When MnPt2Se6 (C2/m, no. 12) is calculated with HSE06, the theoretical direct band gap is 0.70 eV and the theoretical E_g (with SOC) is 0.62 eV.